Computed values

crystal & case & theory & remark & Gibbs energy barrier at 80 °C (largest rise from the reactants or any minimum reached first) [kJ/mol] & log10 of the Eyring rate per bond in s⁻¹ (80 °C, 1 mol/L of etchant) \\
\hline
Si-Si bond oxidation by peracetic acid in water (Si cluster model Si(OH)$_3$-SiH$_2$OH) & 3 extra explicit H2O, [etchant] = 1 M, multistep oxidation pathway & ωB97M-V/SMD//B3LYP-D4 & this method missed its lab check; the change with temperature is unreliable; a lower path may exist & 96.7 & -1.4 \\